DFT results

Pm3̄m PdCu₃ (100)/P6₃/mmc Mg (101̄0) interface
functional: r²SCAN+rVV10
work of interfacial separation: 3.03 J m⁻²
shortest film–substrate distance: 2.49 Å
contact potential: 1.36 eV

F4̄3m CdSe (110)/Fm3̄m HfO₂ (110) interface
functional: r²SCAN+rVV10 with HSE06 band edges
band offset VBM(CdSe) − VBM(HfO₂): 1.93 eV
band offset CBM(CdSe) − CBM(HfO₂): -2.11 eV